Calculated properties

Task: estimate the LAK on r²SCAN geometries result for an O atom (bonded to 3 In and 1 Ga; 3.41 Å from the defect) at an O vacancy (charge 0; the missing O was bonded to 3 In and 1 Ga; nearest metals Ga at 1.7 Å, In at 2.0 Å, In at 2.5 Å, In at 2.7 Å and In at 3.2 Å) in a-InGaO (In:Ga = 1:1) (remark: such values missed their lab check; a learned potential made the glass; it may ionize in a larger cell).
Answer: ¹⁷O quadrupolar coupling constant C_Q 2.05 MHz